Within HSE06 on r2SCAN geometries, Nb substituting for Si at the Si core of a 30° Shockley partial in SiC (F-43m) (Burgers vector 1/6⟨112⟩, line along ⟨110⟩, glide plane (111), core structure: glide set, with its core atoms paired along the line, one defect per 12.3 Å of line) (remark: the same calculation in r2SCAN missed its lab check in Si) is found to have a binding energy to the dislocation in charge state +1 (positive = attractive) of 0.71 eV. Zn on Ga's site at the perfect screw dislocation in GaAs (F-43m) (Burgers vector 1/2⟨110⟩, line along ⟨110⟩, core structure: glide set, reconstructed with a double period, one defect per 16.0 Å of line) was studied in dielectric-dependent r2SCAN hybrid on r2SCAN geometries (remark: the same calculation in r2SCAN missed its lab check in Si), where its binding energy to the dislocation in charge state -1 (positive = attractive) equals 0.24 eV. Interstitial N at the Frank partial of vacancy type in Si (Fd-3m) (Burgers vector 1/3⟨111⟩, line along ⟨110⟩, fault plane (111), core structure: 5/7 ring, with every atom fourfold, one defect per 15.4 Å of line) was studied in r2SCAN (remark: this method missed its lab check), where its binding energy to the dislocation in charge state 0 (positive = attractive) equals 2.48 eV, its binding energy to the dislocation in charge state +1 (positive = attractive) equals 2.41 eV and its binding energy to the dislocation in charge state -1 (positive = attractive) equals 2.50 eV.